{"compound": "α-cristobalite SiO2(101) with 4.9 NH2 per nm²", "system": "etch step (*O)3Si(NH2) + HF(g) + NH3(g) → (*O)2SiF(NH2) + *OH + NH3(g) (HF breaking the Si-O back bond, with NH3 as the proton's relay), supercell cross-section 1.63 nm²", "method": "HSE06-D3(BJ)//r2SCAN+rVV10", "remark": "r2SCAN+rVV10 missed its lab check on barriers; the surface is metastable, as it has a lower form", "activation barrier relative to the adsorbed reactants [eV]": 1.10, "TS energy relative to isolated reactants [eV]": -0.15, "reverse barrier height (from an intermediate state) [eV]": 0.10}
{"compound": "a-In–Ga–Zn–O with cation ratio In:Ga:Zn = 3:1:1", "system": "O atom (bonded to 2 In and 2 Ga; 2.96 Å from the defect) at interstitial H (charge -1; as a hydroxyl; nearest metals Ga at 2.5 Å, In at 2.7 Å, In at 3.0 Å, In at 3.0 Å and In at 3.3 Å)", "method": "LAK on r2SCAN geometries", "remark": "such values missed their lab check; a learned potential made the glass; it may ionize in a larger cell; metals trap two of the electrons, and in HSE06 such forms are almost never as stable as charge +1; includes a lasting rearrangement of the glass", "¹⁷O quadrupole coupling C_Q (eQV_zz/h) [MHz]": 3.33}
{"compound": "SiCl4 on Si-precovered (8.8 nm⁻²), Si-terminated C54-TiSi2(111)", "system": "cell cross-section 1.36 nm^2", "method": "rev-vdW-DF2", "remark": "this method missed its lab check on clean surfaces", "energy of adsorption (negative = exothermic) [eV]": -0.39, "shift in adsorption energy vs. the clean surface (positive if weaker) [eV]": -0.01}
{"compound": "gas-phase reaction Al(CH3CH(CH2)CH3)2(Me-amd) → Al(CH3CH(CH2)CH3)(Me-amd) + CH3CH(CH2)CH3", "system": "Me-amd: N,N'-dimethylacetamidinate", "method": "CCSD(T)//PBE0-D3(BJ)", "remark": "not checked against measurements", "molar enthalpy of reaction at 298 K [kJ/mol]": 340.0}
{"compound": "Si22C22O33H66 supercell representing low-k OSG (SiCOH) with one terminal methyl per Si", "system": "one HF molecule", "method": "transition-state theory on r2SCAN on r2SCAN+rVV10 geometries", "remark": "not checked against measurements; the glass is a bond-switching model; may hold only below about 10^3 Pa; uncertain by an order of magnitude or more; a real film may be far more permeable; in some cells a lower path may be missing, or one of the path's saddles is unconfirmed, so the barrier may be too low, or the top is approximate, as no saddle converged", "log₁₀[P/(mol m⁻¹ s⁻¹ Pa⁻¹)] for the dilute gas at 25 °C, 5-cell median": -14.6}
{"compound": "otherwise hydrogen-covered silicon (110) face", "system": "band of the Si-H stretch of SiH bonded to Ge (one mode per cell) at the reacting site after the step SiH3* → SiH* + H2(g) (at two bonded surface atoms (Ge-SiH3 and Ge-H)), supercell cross-section 1.3 nm²", "method": "rev-vdW-DF2", "remark": "the product may have lower forms", "mean bond distance of the stretching bonds [Å]": 1.539}
{"compound": "gas-phase dissociative ionization e⁻ + VO(OiPr)3 → V(OiPr)3 + O⁺ + 2 e⁻", "method": "r2SCAN-D4//ωB97X-D3(BJ)", "remark": "not checked against measurements", "reaction threshold energy from thermochemistry at 0 K [eV]": 20.53}
{"compound": "half-monolayer (2×1) phase of O in triply coordinated sites on Mo(110)", "system": "Cl atom (bonded to 3 Mo of the surface) of reacted Si(nPr)Cl3 (split into C3H7Cl2Si (on O) and Cl (on Mo)), at a coverage of 0.89/nm²", "method": "r2SCAN ΔSCF on r2SCAN+rVV10 geometries", "remark": "not checked against measurements; other products may be lower", "core-level Cl 2p3/2 binding-energy shift (relative to Cl bonded to Si in gaseous Si(nPr)Cl3, after adding the adsorbate-free surface's work function) [eV]": -1.94, "initial-state part of the Cl 2p3/2 shift (relative to Cl bonded to Si in gaseous Si(nPr)Cl3, after adding the adsorbate-free surface's work function) [eV]": 1.14, "final-state (screening) part of the Cl 2p3/2 shift (relative to Cl bonded to Si in gaseous Si(nPr)Cl3, after adding the adsorbate-free surface's work function) [eV]": -3.08}
{"compound": "amorphous In-Ga-Zn oxide (In:Ga:Zn = 10:1:1)", "system": "O atom (bonded to 3 In and 1 Zn at 1.89 to 2.21 Å), defect-free, quenched sample 4", "method": "r2SCAN with semicore states", "remark": "such values missed their lab check; a learned potential made the glass", "¹⁷O quadrupole coupling C_Q (eQV_zz/h) [MHz]": -0.56}
{"compound": "SiCl2OCH(CH3)2 on Si/Ti-terminated Ti5Si3(0001)", "method": "RPBE//rev-vdW-DF2", "remark": "the same calculation in rev-vdW-DF2 missed its lab check; the program warned about an electronic state", "E_f vs. CH4(g), H2O(g), SiH4(g), HCl(g) and H2(g) [eV]": -0.91}
{"compound": "bare Pt(111)", "system": "reaction Mo(PhEt)2 → Mo(PhEt)* + PhEt* (Mo(PhEt)2 = bis(ethylbenzene)molybdenum), 1.07 nm² cell, gas at 10 Pa", "method": "transition-state theory on r2SCAN+rVV10", "remark": "this method missed its lab check on sticking probabilities; crowded by its periodic images; from a constrained structure, not a true saddle; its electronic state is in doubt; the adsorbed molecule has a nearly broken bond; with estimated vibrations", "Arrhenius parameter Ea for the rate constant from the adsorbed state at 250 °C [eV]": 0.98, "log10 of the prefactor of the reaction from the adsorbed state in s⁻¹ at 250 °C": 15.4, "log10 of the forward rate constant from the adsorbed state (s⁻¹) at 250 °C": 6.0}
{"compound": "Si in place of Zn at the 180° domain wall on (21-30) in wurtzite ZnO", "system": "an IDB* with a kink every 2½ cells, whose step moves those kinks, charge +2, one defect per 89 Å² of wall", "method": "r2SCAN+rVV10", "remark": "not checked against measurements", "DW migration barrier, defect-free, same wall area [eV]": 0.491}